Simulation summary

Crystal  Symmetry  Method  Mean linear thermal expansion at 300 K by PBEsol [10⁻⁶/K]  Mean linear thermal expansion from 300 to 1000 K by PBEsol [10⁻⁶/K]  Mean Grüneisen parameter at 300 K by PBEsol
TaO  Pm3̄m  PBEsol, quasi-harmonic to first order  5.1  6.1  1.55